Rb2InGaH4 (Amm2) / HSE06 hybrid DFT / computed least direct gap: 1.53 eV
NbNa2KO4 (#121) / HSE06 hybrid DFT / computed least direct gap: 6.15 eV
Rb2CuFeCl6 (Fm-3m) / r²SCAN+U+rVV10 / formation energy: -1.51 eV per atom
CaNiGeH (P4/nmm) / DFT (PBE) / density: 4.63 g/cm³ / energy above competing phases: 27 meV/atom / cohesive energy: 3.69 eV/atom / states at Fermi level: 0.35 per eV per atom
ordered Cs3TeBr0.5Cl0.5 (#164) / r²SCAN+rVV10 / formation energy: -1.59 eV per atom
W2CeB6 (#71) / r2SCAN meta-GGA / formation energy: -0.53 eV per atom
beta-manganese monoboride / DFT (PBE) / net magnetic moment: 0.92 μB per atom [measured: saturation moment per atom 0.96 μB]
Na3LaBr6 (P21/c) / r²SCAN+rVV10 / formation energy: -1.95 eV per atom
Co2F7 (#1) / r2SCAN meta-GGA / formation energy: -1.90 eV per atom
LiAuF4 (lithium tetrafluoroaurate) (#12) / G0W0 from r²SCAN (with r²SCAN's spin-orbit coupling added) / computed least direct gap by G0W0 with spin-orbit coupling: 6.23 eV / computed excess of the least direct gap over the band gap by G0W0 with spin-orbit coupling: 0.07 eV
Eu2WO2N2 (I4/mmm) / r²SCAN+rVV10 (remark: the magnetic order is undecided) / largest atomic moment: 6.49 μB / magnetisation: 1.67 T / size of the spin polarisation at Fermi level: 77 % / lead of parallel spins over the best other order: 0.0 meV per magnetic atom
Al2MoO6 (P42/mnm) / r2SCAN meta-GGA / computed band gap: 1.22 eV